Calculated properties

Compound & System & Theory & Remark & Result \\
\hline
electron-impact cracking of RuBr2(CO)4 gas to RuBr2(CO)3⁺ + CO + 2e⁻ & - & r²SCAN-D4//ωB97X-D3(BJ) & not checked against measurements & Eth (thermochemical, 0 K) 10.14 eV \\
SiCl3CH3 adsorbed on the Si-terminated (112) surface of tetragonal MoSi2 & - & rev-vdW-DF2 & this method missed its lab check on binding energies & harmonic Gibbs free energy of adsorption at 10 Pa and 200 °C 0.77 eV; harmonic Gibbs free energy of adsorption at 10 Pa and 300 °C 1.00 eV; harmonic Gibbs free energy of adsorption at 10 Pa and 400 °C 1.24 eV \\
SiGe (space group F-43m) doped with 8.7×10²⁰ cm⁻³ Bi occupying 3.7% of the Ge sublattice & ordered alloy, periodic array of neutral dopants, at the undoped r2SCAN lattice, no spin-orbit coupling & LAK on r²SCAN geometries & not checked against measurements & CBM-referenced L-valley energy of the dopant-free host 0.451 eV; Δ(EL − Ec) of the L conduction valley on doping 0.011 eV \\
wurtzite-type GaN with magnesium substituted on 25% and titanium on 25% of the cation sites & stress-free, one quasi-random Ga24Mg12Ti12N48 cell & DFT-HSE06 & not checked against measurements & cell length a 3.261 angstrom; c-axis lattice constant 5.168 angstrom \\